Computed values

r²SCAN predicts that In3Au2Y3 in P-62m has a worst-axis resistivity scaling figure of merit ρ0 × λ of 28.2 ×10⁻¹⁶ Ω m². r²SCAN predicts that Nb5Mo4Cu in P4/mmm has a worst-axis resistivity scaling figure of merit ρ0 × λ of 18.3 ×10⁻¹⁶ Ω m². r²SCAN predicts that GaZnTa in Amm2 has a worst-axis resistivity scaling figure of merit ρ0 × λ of 34.0 ×10⁻¹⁶ Ω m². r²SCAN predicts that Pd6ZnSb in P4/mmm has a worst-axis resistivity scaling figure of merit ρ0 × λ of 14.9 ×10⁻¹⁶ Ω m². r²SCAN predicts that CrMn3Na3S8 in R-3m has a worst-axis resistivity scaling figure of merit ρ0 × λ of 145 ×10⁻¹⁶ Ω m² and a transport spin polarization of 100 %. r²SCAN predicts that ThRuGa2 in P21/m has a worst-axis resistivity scaling figure of merit ρ0 × λ of 33.9 ×10⁻¹⁶ Ω m². r²SCAN gives Ba8Au5 in C2/m a worst-axis resistivity scaling figure of merit ρ0 × λ of 37.4 ×10⁻¹⁶ Ω m². r2SCAN+rVV10 predicts that IrNi2Se6 in C2/m has a worst-axis resistivity scaling figure of merit ρ0 × λ of 44.5 ×10⁻¹⁶ Ω m².